formula & system & theory & remark & resonance frequency for phonon scattering [THz] \\
\hline
3C-carborundum & La-on-C substitution (La$_{\mathrm{C}}$), charge +3, La relaxed off the site & r2SCAN + T-matrix & not checked against measurements; the defect's scattering is probably a little low; a weak resonance can come from the cell's size & 3.0 \\